Simulation summary

## β-Si3N4, substitutional vanadium impurity at the Si site, charge state +1, free-carrier scattering neglected, defect concentration 1 × 10²⁰ cm⁻³, directionally averaged
HSE06 (partly with r2SCAN force constants) + T-matrix and Boltzmann transport results
remark: the same calculation in r2SCAN missed its lab check on dopants that give free carriers; the defect's scattering is probably a little low; this method makes the pure crystal's conductivity far too high
thermal resistivity increment ΔW (300 K): 3.1 m K/kW